amorphous SiO2 surface bearing 4.1 OH groups per nm², phenol adsorbed, 1.45 nm² cell
functional: transition-state theory on r2SCAN+rVV10
remark: not checked against measurements; one patch of a glass that a learned potential made; the reference surface relaxed to a lower form; the slab has a lower form
activation energy for molecular desorption from the Arrhenius equation at 250 °C: 1.04 eV
log10(A_des / s⁻¹) for molecular desorption at 250 °C: 18.1
log10[k_des,mol (s⁻¹)] at 150 °C: 5.8
log10[k_des,mol (s⁻¹)] at 250 °C: 8.2
log10[k_des,mol (s⁻¹)] at 350 °C: 9.8
log10[k_des,mol (s⁻¹)] at 450 °C: 10.9